Simulation summary

When pyrite-type CdSe2 (001) (d_slab = 6.7 Å) is calculated with PBE0@PBE, the electron affinity (EA) is 3.70 eV.
We ran PBE on rocksalt ZnO (110) (d_slab = 6.0 Å) and found that its electron affinity (EA) is 5.12 eV. Experimentally, ZnO (hexagonal, P63mc) has an electron affinity of 4.57 eV.